{"formula": "(Zn, Hf) co-doped layered hexagonal GaN with 16.7% Zn and 16.7% Hf on the cation sites, layers held flat", "case": "epitaxially strained to the (0001) plane of the wurtzite phase at +2% biaxial strain, single Ga₃₂Zn₈Hf₈N₄₈ SQS", "xc": "r2SCAN", "remark": "not checked against measurements", "cell length a [Å]": 3.331, "cell length c [Å]": 4.857}
{"formula": "B+Lu co-substituted rocksalt AlN (cation-site fractions: 16.7% B, 16.7% Lu)", "case": "zero stress, one Al₃₂B₈Lu₈N₄₈ special quasirandom structure (SQS)", "xc": "LDA", "remark": "not checked against measurements", "cell length a [Å]": 4.181}
{"formula": "(Zn, Zr) co-doped layered hexagonal AlN with 8.33% Zn and 8.33% Zr on the cation sites, layers held flat", "case": "epitaxially strained to the (0001) plane of the wurtzite phase at -3% biaxial strain, single Al₄₀Zn₄Zr₄N₄₈ SQS", "xc": "PBEsol", "remark": "not checked against measurements", "cell length a [Å]": 3.076, "cell length c [Å]": 4.763}
{"formula": "Li+Ti co-substituted rocksalt GaN (cation-site fractions: 8.33% Li, 16.7% Ti)", "case": "zero stress, one Ga₃₆Ti₈Li₄N₄₈ special quasirandom structure (SQS)", "xc": "PBEsol", "remark": "not checked against measurements", "cell length a [Å]": 4.229}
{"formula": "polar orthorhombic (Pca21) ZrO2 with Gd on 12.5% of the cation sites and compensating vacancies on 3.12% of the O sites", "case": "(001) film at +2% biaxial strain, one quasi-random Zr28Gd4O62 cell", "xc": "r2SCAN", "remark": "not checked against measurements; a more distorted form of the stress-free polar phase is lower", "cell length a [Å]": 5.415, "b [Å]": 5.224, "cell length c [Å]": 5.118}
{"formula": "Na-B co-doped wurtzite ZnO with 8.33% Na and 8.33% B on the cation sites", "case": "zero stress, one Zn₄₀Na₄B₄O₄₈ special quasirandom structure (SQS)", "xc": "LDA", "remark": "not checked against measurements", "cell length a [Å]": 3.193, "cell length c [Å]": 5.077}
{"formula": "(Ga, P) co-doped rutile TiO₂ with 1 Ga and 1 P on Ti sites in 16 formula units", "case": "lowest in energy of the arrangements tried, relaxed to σij = 0, P1 space group, indexed on the ideal rutile cell with a ≤ b", "xc": "r2SCAN+rVV10", "remark": "not checked against measurements; the rutile cell can't hold a distortion that may lower it", "a-axis length [Å]": 4.612, "lattice constant b [Å]": 4.624, "unit-cell dimension c [Å]": 2.939, "cell volume divided by the number of formula units [Å³]": 31.33, "maximum deviation from 90° of the angles between lattice vectors [deg]": 0.8}
{"formula": "(Zn, Ti) co-doped layered hexagonal GaN with 16.7% Zn and 16.7% Ti on the cation sites, layers held flat", "case": "epitaxially strained to the (0001) plane of the wurtzite phase at +2% biaxial strain, single Ga₃₂Zn₈Ti₈N₄₈ SQS", "xc": "r2SCAN+rVV10", "remark": "not checked against measurements", "cell length a [Å]": 3.274, "cell length c [Å]": 4.753}
{"formula": "layered hexagonal (held flat) AlN with In on 4.17% of the cation sites and Y on 4.17% of the cation sites", "case": "stress-free, one quasi-random Al44In2Y2N48 cell", "xc": "r2SCAN", "remark": "not checked against measurements", "cell length a [Å]": 3.340, "cell length c [Å]": 4.240}
{"formula": "gallium-doped zinc blende ZnO, 8.33% of cation sites, with vacancy compensation on 4.17% of cation sites", "case": "zero stress, one Zn₄₂Ga₄O₄₈ special quasirandom structure (SQS)", "xc": "r2SCAN+rVV10", "cell length a [Å]": 4.534}
{"formula": "zinc-blende-type BeO alloyed with Zn at a cation fraction of 16.7%", "case": "zero stress, one Be₄₀Zn₈O₄₈ special quasirandom structure (SQS)", "xc": "r2SCAN", "remark": "not checked against measurements", "cell length a [Å]": 3.926}
{"formula": "zinc blende AlN with In on 12.5% of the cation sites and Y on 12.5% of the cation sites", "case": "stress-free, one quasi-random Al36In6Y6N48 cell", "xc": "PBEsol", "remark": "not checked against measurements", "cell length a [Å]": 4.553}
{"formula": "layered hexagonal (held flat) AlN with Sr on 4.17% of the cation sites and Ti on 4.17% of the cation sites", "case": "stress-free, one quasi-random Al44Sr2Ti2N48 cell", "xc": "r2SCAN", "remark": "not checked against measurements", "cell length a [Å]": 3.339, "cell length c [Å]": 4.223}
{"formula": "Cd-substituted ZnO in the layered hexagonal phase, kept flat, with Cd at 8.33% cation-site occupancy", "case": "epitaxially strained to the (0001) plane of the wurtzite phase at +2% biaxial strain, single Zn₄₄Cd₄O₄₈ SQS", "xc": "LDA", "remark": "not checked against measurements", "cell length a [Å]": 3.282, "cell length c [Å]": 4.694}
{"formula": "zinc blende AlN with Sr on 12.5% of the cation sites and Zr on 12.5% of the cation sites", "case": "stress-free, one quasi-random Al36Sr6Zr6N48 cell", "xc": "PBEsol", "remark": "not checked against measurements", "cell length a [Å]": 4.584}
{"formula": "zinc blende GaN with Sr on 25% of the cation sites and Ge on 25% of the cation sites", "case": "stress-free, one quasi-random Ga24Sr12Ge12N48 cell", "xc": "r2SCAN", "remark": "not checked against measurements", "cell length a [Å]": 4.755}